Simulation summary

Crystal; Space group; System; Method; Remark; Result
Hf3ZrMn2GaSb2; Amm2; -; DFT-PBEsol; not the ground state; calculated bandgap 0.0 eV
RuO2 (ruthenium oxide); P4_2/mnm; point defect As(Ru), 1 out of 8; DFT-HSE06; -; electronic density of states near the Fermi level (within about 0.4 eV) 0.246 states/eV per atom